{"compound": "Co", "space_group": "Fm-3m", "system": "free-standing 0.69 nm thick (100) film, 4 atomic layers", "method": "PBEsol", "remark": "a lower magnetic state may have been missed", "highest atom-resolved magnetic moment [Bohr magnetons]": 1.79, "minimum atomic magnetic moment m_min (negative when opposite to the largest moment) [Bohr magnetons]": 1.58, "sum of local magnetic moments per 4-atom cell [Bohr magnetons]": 6.74}
{"compound": "WC (tungsten monocarbide)", "space_group": "P-6m2", "system": "freestanding 0.65-nm-diameter nanowire oriented along the [10-10] direction, 16 atoms/cell, cell formula W8C8", "method": "r2SCAN", "remark": "magnetic here, unlike the bulk, perhaps spuriously; functionals differ widely on its moments", "highest atom-resolved magnetic moment [Bohr magnetons]": 0.18, "minimum atomic magnetic moment m_min (negative when opposite to the largest moment) [Bohr magnetons]": -0.18, "sum of local magnetic moments per 16-atom cell [Bohr magnetons]": 0.00}
{"compound": "CoSi", "space_group": "P213", "system": "free-standing 0.43 nm diameter [100] nanowire, 6 atoms per repeat, as Co3Si3", "method": "PBEsol on rescaled r2SCAN geometries", "remark": "partly reconstructed from the ideal cut; functionals differ widely on its moments", "highest atom-resolved magnetic moment [Bohr magnetons]": 0.63, "minimum atomic magnetic moment m_min (negative when opposite to the largest moment) [Bohr magnetons]": -0.61, "sum of local magnetic moments per 6-atom cell [Bohr magnetons]": 0.28}
{"compound": "RuSi (ruthenium monosilicide)", "space_group": "Pm-3m", "system": "freestanding 0.43-nm-diameter nanowire oriented along the [111] direction, 6 atoms/cell, cell formula Ru3Si3", "method": "PBEsol on rescaled r2SCAN geometries", "highest atom-resolved magnetic moment [Bohr magnetons]": 0.45, "minimum atomic magnetic moment m_min (negative when opposite to the largest moment) [Bohr magnetons]": -0.02, "sum of local magnetic moments per 6-atom cell [Bohr magnetons]": 1.29}
{"compound": "NiSi2", "space_group": "Fm-3m", "system": "free-standing 0.81 nm diameter [110] nanowire, 15 atoms per repeat, as Ni5Si10", "method": "r2SCAN", "remark": "magnetic here, unlike the bulk, perhaps spuriously; another spin state competes", "highest atom-resolved magnetic moment [Bohr magnetons]": 0.09, "minimum atomic magnetic moment m_min (negative when opposite to the largest moment) [Bohr magnetons]": -0.01, "sum of local magnetic moments per 15-atom cell [Bohr magnetons]": 0.12}
{"compound": "ZrN (zirconium(III) nitride)", "space_group": "Fm-3m", "system": "unsupported (111) film with a thickness of 1.72 nm, made, 13 atomic planes thick, zirconium outermost on each side", "method": "PBEsol on rescaled r2SCAN geometries", "remark": "functionals differ widely on its moments; another spin state competes", "highest atom-resolved magnetic moment [Bohr magnetons]": 0.10, "minimum atomic magnetic moment m_min (negative when opposite to the largest moment) [Bohr magnetons]": -0.01, "sum of local magnetic moments per 13-atom cell [Bohr magnetons]": 0.20}
{"compound": "Rh (elemental rhodium)", "space_group": "Fm-3m", "system": "unsupported (110) film with a thickness of 0.94 nm, made, 7 monolayers", "method": "r2SCAN", "remark": "magnetic here, unlike the bulk, perhaps spuriously; functionals differ widely on its moments; another spin state competes", "highest atom-resolved magnetic moment [Bohr magnetons]": 0.92, "minimum atomic magnetic moment m_min (negative when opposite to the largest moment) [Bohr magnetons]": 0.11, "sum of local magnetic moments per 7-atom cell [Bohr magnetons]": 3.52}
{"compound": "Ru (elemental ruthenium)", "space_group": "P6_3/mmc", "system": "unsupported (10-10) film with a thickness of 0.7 nm, made, 6-atomic-layer film, two Ru-terminated surfaces, each with a first interlayer distance of 0.78 Å as cleaved, 8.7 Cl adatoms per nm² in an ordered array on the upper one", "method": "RPBE on rescaled r2SCAN geometries", "remark": "functionals differ widely on its moments", "highest atom-resolved magnetic moment [Bohr magnetons]": 0.12, "minimum atomic magnetic moment m_min (negative when opposite to the largest moment) [Bohr magnetons]": -0.01, "sum of local magnetic moments per 7-atom cell [Bohr magnetons]": 0.14}
{"compound": "TiSi2 (titanium disilicide)", "space_group": "Fddd", "system": "freestanding 0.56-nm-diameter nanowire oriented along the [001] direction, a < b < c setting, 15 atoms per wire unit cell, composition Ti5Si10", "method": "RPBE on rescaled r2SCAN geometries", "remark": "partly reconstructed from the ideal cut", "highest atom-resolved magnetic moment [Bohr magnetons]": 0.30, "minimum atomic magnetic moment m_min (negative when opposite to the largest moment) [Bohr magnetons]": -0.12, "sum of local magnetic moments per 15-atom cell [Bohr magnetons]": 0.11}
{"compound": "Mo", "space_group": "Im-3m", "system": "free-standing 1.1 nm thick (100) film, 7 atomic layers, with 10.1 Cl atoms/nm² adsorbed in an ordered layer on the top face", "method": "PBEsol on rescaled r2SCAN geometries", "highest atom-resolved magnetic moment [Bohr magnetons]": 0.00}
{"compound": "TaP (tantalum monophosphide)", "space_group": "I4_1md", "system": "unsupported (100) film with a thickness of 0.5 nm, made, 3 monolayers", "method": "PBEsol on rescaled r2SCAN geometries", "highest atom-resolved magnetic moment [Bohr magnetons]": 0.19, "minimum atomic magnetic moment m_min (negative when opposite to the largest moment) [Bohr magnetons]": -0.01, "sum of local magnetic moments per 12-atom cell [Bohr magnetons]": 0.44}
{"compound": "TaN (tantalum(III) nitride)", "space_group": "P-6m2", "system": "freestanding 0.73-nm-diameter nanowire oriented along the [10-10] direction, 20 atoms/cell, cell formula Ta10N10", "method": "r2SCAN", "remark": "magnetic here, unlike the bulk, perhaps spuriously", "highest atom-resolved magnetic moment [Bohr magnetons]": 0.45, "minimum atomic magnetic moment m_min (negative when opposite to the largest moment) [Bohr magnetons]": -0.12, "sum of local magnetic moments per 20-atom cell [Bohr magnetons]": 0.99}
{"compound": "NiAl (nickel monoaluminide)", "space_group": "Pm-3m", "system": "freestanding 0.56-nm-diameter nanowire oriented along the [100] direction, 6 atoms/cell, cell formula Al3Ni3", "method": "PBEsol on rescaled r2SCAN geometries", "remark": "functionals differ widely on its moments; its moments gain little, and may vanish with more k-points", "highest atom-resolved magnetic moment [Bohr magnetons]": 0.00}
{"compound": "Os (osmium)", "space_group": "P6_3/mmc", "system": "freestanding 1-nm-diameter nanowire oriented along the [0001] direction, 24 atoms per unit cell", "method": "r2SCAN", "remark": "magnetic here, unlike the bulk, perhaps spuriously; functionals differ widely on its moments", "highest atom-resolved magnetic moment [Bohr magnetons]": 0.72, "minimum atomic magnetic moment m_min (negative when opposite to the largest moment) [Bohr magnetons]": -0.10, "sum of local magnetic moments per 24-atom cell [Bohr magnetons]": 3.42}
{"compound": "Ta (elemental tantalum)", "space_group": "Im-3m", "system": "freestanding 1.73-nm-diameter nanowire oriented along the [111] direction, 37 atoms per unit cell", "method": "RPBE on rescaled r2SCAN geometries", "remark": "functionals differ widely on its moments; its moments gain little, and may vanish with more k-points", "highest atom-resolved magnetic moment [Bohr magnetons]": 0.00}
{"compound": "TiAl (titanium monoaluminide)", "space_group": "P4/mmm", "system": "freestanding 0.6-nm-diameter nanowire oriented along the [110] direction, indices of the four-atom cell, 5 atoms per repeat, as Al3Ti2", "method": "r2SCAN", "remark": "magnetic here, unlike the bulk, perhaps spuriously; another spin state competes", "highest atom-resolved magnetic moment [Bohr magnetons]": 1.23, "minimum atomic magnetic moment m_min (negative when opposite to the largest moment) [Bohr magnetons]": -0.02, "sum of local magnetic moments per 5-atom cell [Bohr magnetons]": 2.22}